Simulation summary

pristine (-111) facet of m-HfO2, surface Hf atom (bonded to 5 O, and to F of the adsorbate; 1.2 Å below the adsorbate-free surface's top heavy atom) beside reacted ClF3 (split into ClF (on O) and 2 × F (on Hf)), surface concentration Γ = 0.76 nm⁻²; r2SCAN ΔSCF on r2SCAN+rVV10 geometries (remark: its lab check passed, but had no case like this; its calibration, in a metal, may not carry over; other products may be lower; less sure for a transition metal in a compound); hafnium 4f7/2 ionisation energy referred to the adsorbate-free surface's vacuum level after calibration against a single measured line 21.92 eV